DFT results

ordered Sn0.1875Si0.3125Ge0.5 in #160 / PET-OMAD-S (machine-learned potential) / isotropic shear modulus μ (Hill approximation): 31.43 GPa / E_Hill: 80.84 GPa / C11: 109.4 GPa / C12: 41.10 GPa / C13: 35.90 GPa / C33: 122.8 GPa
MgBaF2 in #166 / PET-MAD-S 1.6 (machine-learned potential) / isotropic shear modulus μ (Hill approximation): 17.33 GPa / E_Hill: 46.51 GPa / C11: 68.98 GPa / C12: 40.23 GPa / C13: 37.46 GPa / C33: 72.88 GPa
BiLaLi2Se4 in #10 / PET-MAD-S 1.6+D3(BJ) (machine-learned potential) / isotropic shear modulus μ (Hill approximation): 23.53 GPa / E_Hill: 59.52 GPa / ν_VRH: 0.265 / polycrystalline longitudinal sound velocity: 3.564 km/s / v_t (polycrystal): 2.016 km/s / Debye temperature Θ_D from the average sound velocity: 230.5 K
ordered PbS0.5Se0.5 in #12 / PBEsol / isotropic shear modulus μ (Hill approximation): 31.18 GPa / E_Hill: 79.01 GPa / ν_VRH: 0.267 / polycrystalline longitudinal sound velocity: 3.486 km/s / v_t (polycrystal): 1.966 km/s
ordered Ba0.5Sr0.5F2 in #129, superlattice with 2/2 periodicity / PBEsol / isotropic shear modulus μ (Hill approximation): 29.31 GPa / E_Hill: 76.79 GPa / ν_VRH: 0.310 / polycrystalline longitudinal sound velocity: 4.739 km/s / v_t (polycrystal): 2.486 km/s / Debye temperature Θ_D from the average sound velocity: 318.5 K
ordered ZnS0.2Te0.8 in #160 / PET-MAD-S 1.6 (machine-learned potential) / isotropic shear modulus μ (Hill approximation): 25.83 GPa / E_Hill: 66.26 GPa / C11: 88.97 GPa / C12: 33.33 GPa / C13: 28.19 GPa / C33: 99.77 GPa
ordered TaMo1.5W0.5 in #65 / PET-OMat-S (machine-learned potential) / isotropic shear modulus μ (Hill approximation): 87.25 GPa / E_Hill: 233.5 GPa / highest zone-center phonon frequency of the computed cell: 237.5 cm^-1 / ΔE_mix vs. Cmmm Ta5W and Cmmm Mo5W: -136.5 meV per atom / ν_VRH: 0.338 / polycrystalline longitudinal sound velocity: 5.058 km/s
Ti2CuRu in #225 / PET-OMAD-S (machine-learned potential) / isotropic shear modulus μ (Hill approximation): 27.47 GPa / E_Hill: 78.06 GPa / C11: 176.1 GPa / C12: 158.7 GPa / C44: 56.33 GPa / ν_VRH: 0.421
AuBaSi2P3 in #11 / MACE-MPA-0 (machine-learned potential) / isotropic shear modulus μ (Hill approximation): 14.11 GPa / E_Hill: 37.49 GPa / ν_VRH: 0.328 / polycrystalline longitudinal sound velocity: 3.397 km/s / v_t (polycrystal): 1.718 km/s / Debye temperature Θ_D from the average sound velocity: 198.8 K
Ni2CuIn in P4/mmm / PET-OMAD-S (machine-learned potential) / isotropic shear modulus μ (Hill approximation): 62.81 GPa / E_Hill: 166.2 GPa / C11: 214.8 GPa / C12: 113.7 GPa / C13: 137.4 GPa / C33: 200.9 GPa
In5PBi2Sb2 in R3m / MACE-MPA-0 (machine-learned potential) / isotropic shear modulus μ (Hill approximation): 13.11 GPa / E_Hill: 35.46 GPa / C11: 60.80 GPa / C12: 31.17 GPa / C13: 26.71 GPa / C33: 70.71 GPa
Ga6P3AsSb2 in #156 / PET-OMAD-S (machine-learned potential) / isotropic shear modulus μ (Hill approximation): 34.74 GPa / E_Hill: 88.19 GPa / C11: 113.5 GPa / C12: 40.15 GPa / C13: 34.41 GPa / C33: 129.3 GPa
Mg2Zr2Ga in I4/mmm / MACE-MPA-0 (machine-learned potential) / isotropic shear modulus μ (Hill approximation): 35.36 GPa / E_Hill: 90.02 GPa / C11: 115.6 GPa / C12: 44.71 GPa / C13: 50.30 GPa / C33: 80.06 GPa
Ba2PdO4 in Cmmm / MACE-MPA-0 (machine-learned potential) / isotropic shear modulus μ (Hill approximation): 32.21 GPa / E_Hill: 83.72 GPa / ν_VRH: 0.299 / polycrystalline longitudinal sound velocity: 4.643 km/s / v_t (polycrystal): 2.484 km/s / Debye temperature Θ_D from the average sound velocity: 303.2 K
Mg2BaS3 in #164 / PET-OMat-S (machine-learned potential) / isotropic shear modulus μ (Hill approximation): 32.53 GPa / E_Hill: 82.12 GPa / C11: 93.14 GPa / C12: 42.48 GPa / C13: 31.45 GPa / C33: 122.2 GPa
TiCo4Ge3 in I4/mmm / PET-OMat-S (machine-learned potential) / isotropic shear modulus μ (Hill approximation): 38.88 GPa / E_Hill: 107.8 GPa / C11: 225.9 GPa / C12: 101.4 GPa / C13: 145.1 GPa / C33: 186.3 GPa